DFT results

r2SCAN run on Sn5Si2C (P3m1), at 8 GPa finished: volume = 23.5 Å³/atom
LDA run on Ca3Cd2Cu2As4 (P-3m1) finished: volume = 20.5 Å³/atom